Simulation summary

NiZn5 (R32) by DFT-LDA -> density of electronic states g(E) within roughly 0.2 eV on either side of the Fermi level 0.320 states/eV per atom
Mn2FeNi (Pmm2), at 6 GPa by GGA-PBEsol -> density of electronic states g(E) within roughly 0.2 eV on either side of the Fermi level 1.125 states/eV per atom, Fermi velocity averaged over the Fermi surface 2.246 10⁵ m/s